Simulation summary

PBEsol predicts that orthorhombic Zr2SrBaO6 in Pmm2 (biaxial ε∥ = +1.5%, (001) plane) has a theoretical band gap of 3.07 eV.